Calculated properties

compound	symmetry	case	method	remark	result
4H-silicon carbide	-	point defect Au_i, 4H polytype, charge -1, on the Si site with 4 C at 1.88 to 1.89 Å, atom: C with 3 Si at 1.81 to 1.82 Å and 1 Au at 2.07 Å, 2.1 Å from the defect	DFT (r2SCAN)	-	ground-state Bader charge of C -2.39 e; C Bader charge variation ΔQ with respect to the perfect lattice 0.34 e
hydroxylated h-La2O3(0001) with 10.0 OH nm⁻²	-	C atom (in C2H5Zn; bonded to 3 H and C) of the adsorbed product of the step O-H* + ZnEt2 → O-ZnEt* + C2H6, surface coverage 0.83 nm⁻²	r2SCAN on r2SCAN+rVV10 geometries	one of several forms of this termination; the surface is metastable, as it has a lower form; the product may have lower forms; a little less sure, as it converged slowly	Bader charge of C with the core hole (hole charge included) -1.05 e; increase in the adsorbate's Bader electron population with the core hole (an overestimate of the charge transfer) 0.11
ZrO2(-111) (monoclinic, clean surface)	-	C atom (bonded to 2 H, C and Ga, and to Zr of the surface) of intact adsorbed GaEt3, surface coverage 0.75 nm⁻²	r2SCAN on r2SCAN+rVV10 geometries	-	Bader charge on C in the ground state -0.35 e; Bader charge of C with the core hole (hole charge included) -1.18 e; increase in the adsorbate's Bader electron population with the core hole (an overestimate of the charge transfer) 0.16
bare non-crystalline HfO2	-	C atom (in CH3O; bonded to 3 H and O) of reacted MeOH (split into CH3O (on Hf) and H (on O)), surface coverage 0.84 nm⁻²	r2SCAN on r2SCAN+rVV10 geometries	one small patch, and a learned potential made the glass; other products may be lower	Bader charge on C in the ground state 0.59 e; Bader charge of C with the core hole (hole charge included) -0.53 e; increase in the adsorbate's Bader electron population with the core hole (an overestimate of the charge transfer) 0.19
SiO2(101) (α-cristobalite, single SiOH: 4.9 nm⁻²)	-	C atom (in C2H6Ga; bonded to 3 H and C) of the adsorbed product of the step O-GaEt2* → O-GaHEt* + CH2=CH2 (earlier: GaEt3 binds at O-H and loses Et as C2H6), surface coverage 0.61 nm⁻²	r2SCAN on r2SCAN+rVV10 geometries	the product may have lower forms	Bader charge on C in the ground state 0.12 e; Bader charge of C with the core hole (hole charge included) -1.07 e; increase in the adsorbate's Bader electron population with the core hole (an overestimate of the charge transfer) 0.08
Al2O3 (amorphous, 7.2 surface OH per nm²)	-	C atom (bonded to 3 H and C) of intact adsorbed BuPO3H2, surface coverage 0.45 nm⁻²	r2SCAN on r2SCAN+rVV10 geometries	one small patch, and a learned potential made the glass; the surface is metastable, as it has a lower form	Bader charge on C in the ground state -0.03 e; Bader charge of C with the core hole (hole charge included) -1.09 e; increase in the adsorbate's Bader electron population with the core hole (an overestimate of the charge transfer) 0.08
H/Ru(0001) (1 ML, fcc hollow)	-	C atom (in C12H31MoN4, which has no bond to the surface; bonded to 3 H and N; C-N 1.45 Å) of reacted Mo(NtBu)2(NMe2)2 (turned into C12H31MoN4 (with H from the slab, with no bond to the surface)), surface coverage 0.63 nm⁻²	r2SCAN on r2SCAN+rVV10 geometries	other products may be lower	Bader charge on C in the ground state 0.31 e
clean AlN(10-10)	-	C atom (in C6H18N3Ti; bonded to 3 H and N; C-N 1.47 Å; one of 5 alike) of the adsorbed product of the step Ti(NMe2)4 → Ti(NMe2)3* + NMe2*, surface coverage 1.08 nm⁻²	r2SCAN on r2SCAN+rVV10 geometries	the product may have lower forms	Bader charge on C in the ground state 0.30 e; Bader charge of C with the core hole (hole charge included) -0.80 e; increase in the adsorbate's Bader electron population with the core hole (an overestimate of the charge transfer) 0.19; full span of initial-state C 1s XPS shifts within the set of like atoms (highest − lowest) 0.16 eV
bare cubic TaN(100), distorted	-	C atom (bonded to 2 H, O and C; one of 4 alike) of intact adsorbed Si(OEt)4, coverage 0.65 per nm²	r2SCAN on r2SCAN+rVV10 geometries	the thin slab distorts; the surface is metastable, as it has a lower form; the hole is probably overscreened in this small cell	Bader charge of C with the core hole (hole charge included) -0.59 e; increase in the adsorbate's Bader electron population with the core hole (an overestimate of the charge transfer) 0.47
hexagonal niobium nitride	#187	point defect C_i, most stable site: C substituting for N with the N atom pushed out, C with 1 N neighbours, N atoms relaxed off their lattice sites	DFT (r2SCAN)	-	Bader charge on C -0.24 e; QTAIM atomic basin volume of C 7.4 Å³
Si(100)(2×1) with 0.5 ML OH and 0.5 ML H paired on each dimer, with OH confined to one side of the row	-	C atom (in C6H18N3Sn; bonded to 3 H and N; one of 6 alike) of the adsorbed product of the step O-H* + Sn(NMe2)4 → O-Sn(NMe2)3* + HNMe2, surface coverage 0.85 nm⁻²	r2SCAN on r2SCAN+rVV10 geometries	the surface is metastable, as it has a lower form; the product may have lower forms	Bader charge on C in the ground state 0.37 e; Bader charge of C with the core hole (hole charge included) -0.75 e; increase in the adsorbate's Bader electron population with the core hole (an overestimate of the charge transfer) 0.11; full span of initial-state C 1s XPS shifts within the set of like atoms (highest − lowest) 0.54 eV